Nb₃TeBr₄Cl₃ [P3m1] was studied in r2SCAN+rVV10, where its minimum niobium–chlorine bond distance d_min equals 2.43 Å, its minimum niobium–bromine bond distance d_min equals 2.67 Å and its minimum niobium–tellurium bond distance d_min equals 2.69 Å.